First-principles data

crystal & system & theory & remark & result \\
\hline
α-quartz SiO2(10-10) with 7.6 vicinal silanols per nm² & etch step (*O)2SiF2 + HF(g) + HF(g) → (*O)SiF3 + *OH + HF(g) (HF breaking the Si-O back bond, with a second HF as the proton's relay; once the site has reacted with 1 HF), 1.31 nm² cell & HSE06-D3(BJ)//r²SCAN+rVV10 with a CCSD(T) cluster correction & r2SCAN+rVV10 missed its lab check on barriers; a higher saddle may lie on the way & E$_{act}$ (adsorbed reactants → TS) 2.08 eV; ΔE$_{TS}$ vs. isolated reactants 0.90 eV; activation energy of the reverse reaction starting from the adsorbed products 1.03 eV \\
the reaction Al(CH3CH(CH2)CH3)2(Cp)* → Al(CH3CH(CH2)CH3)2* + (Cp)* on Al/Ir-terminated IrAl(110) & - & harmonic transition-state theory on RPBE//rev-vdW-DF2 & an adsorbate's ring lies on the surface, and has nearly left its metal & log10(k$_1$/s⁻¹), forward step, T = 200 °C 9.9; log10(k$_1$/s⁻¹), forward step, T = 300 °C 10.6; log10(k$_1$/s⁻¹), forward step, T = 400 °C 11.1 \\
interstitial H near the interface of Al2O3 on In-terminated InAs(001) & 4.5 Å into the amorphous Al2O3 from interface 2, the lower cation-terminated (001) face of InAs against Al2O3, bonded to 1 O at charge +1, bonded to 2 Al at charge -1, Fermi level at the VBM of InAs, against H2 molecules & r2SCAN meta-GGA & one site in one model; its depth differs with its charge; not checked against measurements & defect formation energy in charge state -1 2.06 eV \\
oxidation of the Si-Si bond in the silicon cluster model SiH(SiH$_3$)F-SiH$_3$ by aqueous H$_2$O$_2$/HCl & nonconcerted oxidation, 3 additional explicit H₂O, 1 M preformed etchant complex & r²SCAN-D4/SMD//B3LYP-D4 & this method missed its lab check & largest free energy barrier at 25 °C measured from the reactants or any preceding minimum 61.3 kJ mol⁻¹; log10 of the per-bond transition state theory rate in s⁻¹ at 25 °C with 1 M preformed etchant complex 2.1 \\
acid dissociation [Pb(C$_6$H$_6$O$_7$)(H$_2$O)$_5$] ⇌ [Pb(C$_6$H$_5$O$_7$)(H$_2$O)$_2$]⁻ + H⁺ + 3 H$_2$O in water & ligand, in any protonation state: citrate & LC-ωPBE-D3(BJ)/SMD//B3LYP-D4 with no outer waters and a literature proton hydration energy & the same calculation in ωB97M-V/SMD missed its lab check; the method's mean absolute error on like measurements is 4.1 log units & dissociation constant (pKa, 25 °C) -1.2 \\
uncovered (110) surface of SnO$_2$ with the rutile structure & ordered monolayer of the phosphonic acid C11H26NO3P (R-PO(OH)2 → RPO3H* + H*, R = 11-aminoundecyl, H* on a surface anion), surface density 3.11 molecules per nm², 2 in each cell & optB88-vdW on rev-vdW-DF2 geometries & this kind of calculation missed its lab check; sensitive to the slab's thickness; such changes were mostly too negative; a proton has passed between the heads, so the equation gives their average form & work function shift ΔΦ on coating (vacuum-level step, excluding band bending) -1.36 eV \\
aqueous-phase scission of the molybdenum–oxygen bond in MoO$_2$(OH)-OMoO$_2$OH (a molecular model for MoO$_3$) by H$_3$PO$_4$ & 1 M etchant, 3 more waters treated explicitly, bond from the metal to the incoming group forms first & r²SCAN-D4/SMD//B3LYP-D4 & this method missed its lab check; the change with temperature is unreliable; the metal has fewer neighbors than in many solids, so may react far more easily than its film; the metal may hold too few waters; ωB97M-V's barriers on metals are below measured ones; forms with a further bridge, which can be much lower, were left out & log10(k$_{Eyring}$/s⁻¹) per bond at 80 °C with 1 mol/L etchant 8.2 \\
Si-O bond-breaking step in wet etching of SiO$_2$ (modeled by the Si(OSiH$_3$)(OH)$_2$-OH cluster) by liquid water & associative reaction in pure water with 3 more waters included explicitly & PBE0-D3(BJ)/SMD//B3LYP-D4 & this method missed its lab check; the change with temperature is unreliable & per-bond log10 TST rate (rate in s⁻¹) in water alone at T = 80 °C -0.5; per-bond log10 TST rate (rate in s⁻¹) in water alone at T = 160 °C 0.1 \\